Simulation summary

| Crystal | System | Method | Remark | Vacuum level of the positively polarized surface relative to the negatively polarized surface [eV] |
|---|---|---|---|---|
| free-standing (111) slab of polar orthorhombic (Pca21) HfO2 with 10 cation layers | polar axis [001], coverage of 4 H2O per 45 Å² on each face, with 1 H⁺ per 45 Å² shifted from the positive face to the negative face | LDA on r2SCAN+rVV10 geometries | not checked against measurements; some molecules are loosely bound and turn easily; sensitive to the arrangement of H | 1.19 |
| a free-standing (0001) film of 10 cation layers cut from wurtzite (P63mc) ZnO | 2×2 cell, with 2 × (F⁻ added on the positive face and H⁺ added on the negative face) per 36 Å² cell | r2SCAN on r2SCAN+rVV10 geometries | not checked against measurements; sensitive to the arrangement of H | 2.50 |